{"compound": "monoclinic CsHf20HTe8", "space_group": "Pm", "system": "spin-unpolarized", "method": "r²SCAN+rVV10", "formation energy [eV per atom]": -0.50}